DFT (PBE) gives S replacing P (SP) (next to 4 Nb and 2 Ta) in orthorhombic ordered Ta0.5Nb0.5P (space group Imm2) (1 out of 18) (remark: doubtful: it includes the strain energy of another functional's geometry) a substitution energy of -0.13 eV.

PET-MAD-S 1.6 (machine-learned potential) gives Sb substituting for Te in 1T-ZrTe2 (space group P-3m1) (1 in 18) (remark: doubtful: it includes the strain energy of another functional's geometry) a substitution energy of 1.53 eV.

PET-OMat-S (machine-learned potential) gives Cl substituting for I (site 2 of 2) in Ru2Br3I3 (space group Amm2) (1 in 12) (remark: doubtful: it includes the strain energy of another functional's geometry) a substitution energy of -0.77 eV.

DFT (PBEsol) predicts that W replacing Na (WNa) in orthorhombic NaNO2 (space group Imm2) (1 out of 8) has a substitution energy of 2.79 eV.

MACE-MPA-0 (machine-learned potential) gives Se replacing Cl (SeCl) in vacancy-ordered double perovskite Cs2HfCl6 (1 out of 24) a substitution energy of 2.28 eV.

DFT (PBEsol) gives W replacing Nb (WNb) in tetragonal PNbS4 (space group I-4) (1 out of 8) a substitution energy of 1.69 eV.

MACE-MPA-0 (machine-learned potential) gives Fe replacing Al (FeAl) in trigonal Ti4Al2CN (space group P-3m1) (1 out of 8) a substitution energy of 1.70 eV.

DFT (PBEsol) gives Zr replacing Ta (ZrTa) (site 1 of 2) in monoclinic Ta3Mo2C5 (space group C2/m) (1 out of 9) a substitution energy of -0.78 eV.

PET-OMat-S (machine-learned potential) gives Y replacing Ca (YCa) (next to 1 Ca, 12 Mg and 3 Sr) in trigonal ordered Sr0.25Ca0.75Mg2 (space group P3m1) (1 out of 9) a substitution energy of 0.24 eV.

PET-OMat-S (machine-learned potential) predicts that As replacing Te (AsTe) (site 2 of 2) in monoclinic Cd5S2SeTe2 (space group Cm) (1 out of 6) has a substitution energy of 1.16 eV.

DFT (PBEsol) predicts that Ba replacing Na (BaNa) (site 1 of 2) in tetragonal Na3PaF8 (space group I4/mmm) (1 out of 6) has a substitution energy of -1.45 eV.

PBE+D3(BJ) predicts that Br substituting for Se in TiSnS3Se (space group P3m1) (1 in 4) has a substitution energy of -0.67 eV.